Calculated properties

We ran optB88-vdW on rev-vdW-DF2 geometries on an ordered monolayer of the sulfonic acid C8H18O3S (R-SO3H → RSO3* + ½ H2, R = octyl) on bare Ni(111) substrate (surface density 3.85 molecules per nm², 1 in each cell) (remark: not checked against measurements) and found that its energy change per molecule on reaction of the gas with the uncoated surface (negative if energy is released) is -2.01 eV.